| compound | system | functional | remark | interatomic distance of the Cl-Ga bond (adsorbate to substrate) [Å] | H···acceptor distance of the hydrogen bond accepted from O [Å] | vertical position with respect to the top non-H surface atom prior to adsorption [Å] |
|---|---|---|---|---|---|---|
| GaN(10-10) with one OH on each surface Ga atom and one H on each surface N atom | Cl atom (bonded to Ga of the surface; accepting an H bond from O) of reacted SiMe3Cl (split into C3H10OSi (with OH from the slab, with no bond to the surface) and Cl (on Ga)), coverage = 1.01/nm2 | r2SCAN+rVV10 | other products may be lower | 2.19 | 2.54 | 0.4 |